* monoclinic Rb2KYF6: r²SCAN net spin moment 0.00 Bohr magnetons per atom